Calculated properties

When a Cl atom (bonded to Mo) of intact adsorbed MoCl5 on amorphous Al2O3 with a surface OH density of 7.2 nm⁻² (adsorbed at a surface density of 0.90 × 10¹⁴ per cm²) is calculated with r2SCAN ΔSCF on r2SCAN+rVV10 geometries (remark: its lab check passed, but had no case like this; one small patch, and a learned potential made the glass; the surface is metastable, as it has a lower form; less sure, as electrons probably drifted into a level that the hole pulls down), the E_B(Cl 2p3/2) (adsorbate-free surface E_vac = 0, calibrated to one experimental line) is 204.35 eV.
When an In atom (bonded to 5 O at 2.05 to 2.29 Å) in a-In-Ga-O (cation ratio In:Ga = 2:1) (pristine structure from quench run 8) is calculated with HSE06 on r2SCAN geometries (remark: such values missed their lab check, which had only other elements; a learned potential made the glass), the ¹¹⁵In quadrupolar coupling constant C_Q is -265 MHz.
We ran binary-encounter-Bethe (BEB) theory on G0W0 levels//ωB97X-D3(BJ) on gaseous Fe(OAc)2 (name: bis(acetato)iron) (remark: not checked against measurements) and found that its maximum total electron-impact ionization cross section is 18.8 Å² and its peak position of the electron-impact ionization cross section is 93 eV.
We ran HSE06 on r2SCAN geometries on an O atom (bonded to 1 In, 1 Ga and 1 Zn; to 1 In, 1 Ga and 2 Zn without the defect; 2.30 Å from the defect) at an O vacancy (charge +2; the missing O was bonded to 2 In and 1 Ga; nearest metals In at 2.1 Å, In at 2.4 Å, Ga at 2.8 Å, Ga at 3.1 Å and Zn at 3.3 Å) in amorphous In-Ga-Zn oxide (In:Ga:Zn = 2:3:1) (remark: such values missed their lab check; a learned potential made the glass; includes a lasting rearrangement of the glass) and found that its ¹⁷O C_Q is 4.81 MHz.
We ran ωB97M-V/SMD//B3LYP-D4 on the aqueous-phase hydrolysis of the Hf-O linkage by H3O⁺ in the HfF3-OHf(OH)3 cluster representing HfO2 (with 3 extra water molecules treated explicitly, 1 mol L⁻¹ etchant, via hydrolysis) (remark: this method missed its lab check; the metal has fewer neighbors than in many solids, so may react far more easily than its film; the metal may hold too few waters; ωB97M-V's barriers on metals are below measured ones; forms with a further bridge, which can be much lower, were left out) and found that its gas-phase electronic energy term in the Gibbs free energy barrier ΔG‡ at 25 °C is 55.1 kJ/mol, its continuum solvation contribution to ΔG‡ at 25 °C is 19.1 kJ/mol, its ZPE contribution to ΔG‡ at 25 °C is -3.6 kJ/mol, its thermal enthalpy correction to ΔG‡ (excluding ZPE) at 25 °C is -1.7 kJ/mol and its entropic contribution (−TΔS‡) to the Gibbs free energy of activation at 25 °C is 3.0 kJ/mol.
We ran PBEsol on r2SCAN geometries on an O vacancy (4.0 Å into the monoclinic HfO2(010) from the electrode's outer plane; nearest its centre are Hf at 2.1 Å, Hf at 2.2 Å and Hf at 2.3 Å) in a stack of m-HfO2(010) sandwiched by Mo(110) electrodes (remark: atoms' shifts narrowly missed their lab check; one small model of the interface) and found that its change in O 1s binding energy on introducing the defect (initial-state model, single atom, higher in value of 2 kinds of site 2.6 Å from the defect centre) is 0.14 eV, its initial-state O 1s XPS shift produced by the defect at a single atomic site 2.8 Å from its center is 0.06 eV, its initial-state O 1s XPS shift produced by the defect at a single atomic site 3.0 Å from its center is -0.02 eV, its initial-state O 1s XPS shift produced by the defect at a single atomic site 3.3 Å from its center is 0.01 eV, its mean defect-induced chemical shift of the oxygen 1s binding energy (initial state, 2 atoms at 3.5 Å from the defect centre) is -0.01 eV and its initial-state O 1s XPS shift produced by the defect at a single atomic site 3.6 Å from its center is 0.00 eV.
When the reaction PH2C(CH3)3(g) → PHC(CH3)3* + H* (dissociative adsorption) at neighbouring atoms of two dimers in one row (bare Si and bare Si) on clean Si(001) 2×1 (2.36 nm² simulation cell) is calculated with rev-vdW-DF2//r2SCAN+rVV10 (remark: r2SCAN+rVV10 missed its lab check on barriers; the path was followed in a higher electronic state), the barrier height referenced to the adsorbed state is 0.62 eV.
We ran HSE06 hybrid DFT on Re on Ge's site in cristobalite-like GeSe2 (space group I-42d) (remark: this charge state isn't settled) and found that its shortest Re–Se bond length, q = +1 is 2.30 Å, its Re displacement from the ideal lattice site, charge state +1 is 0.02 Å, its shortest Re–Se bond length, q = 0 is 2.33 Å, its Re displacement from the ideal lattice site, charge state 0 is 0.02 Å, its shortest Re–Se bond length, q = -2 is 2.33 Å and its Re displacement from the ideal lattice site, charge state -2 is 0.45 Å.
When vacancy-mediated migration of Ag in IrSi (space group #62) (Ir-substitutional, in a pair with V_Ir, axes chosen so that c > a > b) is calculated with r2SCAN meta-GGA, the Q_B(Ag, TS) from Bader charge analysis is -0.15 e, the magnetic moment of Ag at the transition state is 0 Bohr magnetons, the defect relaxation volume in the saddle-point configuration is 1.3 Å^3, the closest Ag-Si contact in the saddle-point configuration is 2.54 Å and the closest Ag-Ir contact in the saddle-point configuration is 2.76 Å.
We ran r2SCAN+rVV10 on the reaction 1/2 S2(g) → S(surface) on TiSi2(C54)(001), rearranged from the bare surface, at 5.1 adsorbed S per nm² (in-plane supercell area: 1.57 nm2) (remark: not checked against measurements; a rebuilt layer, which a real surface needn't reach) and found that its mean energy change of the reaction on going from zero to this coverage is -2.82 eV and its interval-averaged reaction energy (coverage from 3.8/nm² to the current coverage) is -2.68 eV.
When SiH3Cl* → SiH3* + Cl* on Co-precovered, Si-terminated CoSi2(111) (5.4 Co/nm²) (periodic surface cell of 1.12 square nanometres) is calculated with optB88-vdW//rev-vdW-DF2 (remark: the same calculation in rev-vdW-DF2 missed its lab check on clean surfaces' barriers; an adsorbed state may be short-lived; it may split as it lands; the barrier may be too low, as DFT didn't follow the whole path), the transition-state energy relative to the adsorbed reactant is 0.55 eV.
We ran B3LYP-D4/C-PCM on aqueous Si-Si bond oxidation by H2O2 with added HCl in the SiH2(OH)-SiH3 cluster used to model silicon (3 additional explicit water molecules, 1 M preassociated etchant, stepwise oxidation) (remark: this method missed its lab check) and found that its free-energy increase ΔG at 25 °C between the two states identified by ωB97M-V as setting the barrier is 81.8 kJ/mol.
When an H atom (neighbours Ga at 1.68 Å (which has 3 O), Ga at 1.69 Å (3 O); nearest O at 2.66 and 2.79 Å) at an O vacancy holding one H (charge +1; as H on metal; the missing O was bonded to 2 Ga and 1 Zn; nearest metals Ga at 1.8 Å, Ga at 1.8 Å, Zn at 2.6 Å, Zn at 3.2 Å and Ga at 3.4 Å) in amorphous In-Ga-Zn-O (In:Ga:Zn = 1:3:6) is calculated with LAK on r2SCAN geometries (remark: such values missed their lab check, which had only other elements; a learned potential made the glass), the C_Q (e²qQ/h) of ²H is 0.081 MHz and the electric field gradient asymmetry parameter is 0.33.
When the product complex of the gas-phase ligand exchange GeH4 + AlI3 → GeH3I + AlHI2 (singlet) is calculated with r2SCAN-D4//ωB97X-D3(BJ) (remark: not checked against measurements), the H − H(separated reactants) at 298 K is 28.0 kJ/mol.
When the reaction Ru(acac)2(CO)2* → Ru(acac)2(CO)* + CO* on Ru(10-15) precovered with 5.9 Al per nm² (1.69 nm² cell, acac: acetylacetonate) is calculated with harmonic transition-state theory on rev-vdW-DF2 (remark: this method missed its lab check on clean surfaces' barriers; may be too fast, as any rise to the separated fragments isn't counted), the log10 of the forward rate constant in s⁻¹ at 200 °C is 1.9, the log10 of the forward rate constant in s⁻¹ at 300 °C is 3.8, the log10 of the forward rate constant in s⁻¹ at 400 °C is 5.2 and the log10 of the reaction probability per gas-surface collision at 300 °C is 0.0.
We ran r2SCAN ΔSCF on an O atom (neighbours Ga at 1.81 Å (which has 4 O), Zn at 1.83 Å (3 O), Zn at 1.96 Å (4 O); 2.87 Å from the defect) at an O vacancy (charge +2; the missing O was bonded to 1 In, 1 Ga and 1 Zn; nearest metals Zn at 2.4 Å, Ga at 2.8 Å, In at 2.9 Å, Ga at 3.1 Å and Ga at 3.2 Å) in amorphous In-Ga-Zn-O (In:Ga:Zn = 1:2:1) (remark: not checked against measurements; a learned potential made the glass; without the cell's charged background, about 0.2 eV higher per unit of positive charge) and found that its O 1s core-level binding energy shift relative to the O average in the defect-free film is 0.48 eV.